Within PBEsol, YLuCd2P2O2 [P2/m] is found to have a me* of 0.29 m₀.